Computed values

We ran r²SCAN on a pair of substitutional Ag and Cl atoms on the Cu sublattice of Cu [Fm-3m, cubic] (108-site supercell, 2.82 Å apart, on lattice sites 2.53 Å apart, sharing no host neighbours) and found that its change in the relaxation volume on pairing is 0.2 Å³, its largest displacement of a host atom is 0.15 Å, its Bader charge of Ag is -0.12 e, its shortest Ag-Cu distance is 2.59 Å, its displacement of Ag off the lattice site is 0.00 Å and its Bader charge of Cl is -0.60 e. We ran r²SCAN on the complex of substitutional Cu_Al with off-centre S_Al in Al [Fm-3m, cubic] (3.86 Å pair in a 108-site cell, parent sites 3.99 Å apart, 2 host atoms common to both first shells, S–Al coordination number 3) and found that its change in the relaxation volume on pairing is 0.2 Å³, its largest displacement of a host atom is 0.17 Å, its Bader charge of Cu is -0.83 e, its shortest Cu-Al distance is 2.74 Å, its displacement of Cu off the lattice site is 0.06 Å and its Bader charge of S is -1.81 e. When the Al-F pair (Al on Mo's site and F off-centre on a vacant Mo site) in Mo [Im-3m] (108-site supercell, 1.99 Å apart, on lattice sites 2.73 Å apart, sharing 1 host neighbour, F beside 3 Mo) is calculated with r²SCAN, the change in the relaxation volume on pairing is 0.1 Å³, the largest displacement of a host atom is 0.09 Å, the Bader charge of Al is 1.20 e, the shortest Al-Mo distance is 2.69 Å, the displacement of Al off the lattice site is 0.07 Å and the Bader charge of F is -0.88 e. When the Ti_Al + O_i defect complex in Al2Cu [I4/mcm, tetragonal] (θ phase structure, 96-site supercell, 2.05 Å apart, sharing no host neighbours, O beside 3 Al) is calculated with r²SCAN, the change in the relaxation volume on pairing is 1.1 Å³, the largest displacement of a host atom is 0.24 Å, the Bader charge of Ti is 1.35 e, the shortest Ti-Cu distance is 2.60 Å, the displacement of Ti off the lattice site is 0.11 Å and the Bader charge of O is -1.74 e. When the defect pair formed by two off-centre O-on-Ni substitutionals in AlNi [Pm-3m, cubic] (CsCl-type, 108-site cell, d(pair) = 4.14 Å, d(lattice sites) = 4.96 Å, 1 shared host NN, 4 Al + 1 Ni around each O) is calculated with r²SCAN, the change in the relaxation volume on pairing is 0.1 Å³, the largest displacement of a host atom is 0.30 Å, the Bader charge of O is -1.71 e, the shortest O-Al distance is 1.95 Å and the displacement of O off the lattice site is 1.18 Å.